Calculated properties

ZrHfSnTe6 (P3m1); r2SCAN+rVV10; volume per atom 31.8 Å3/atom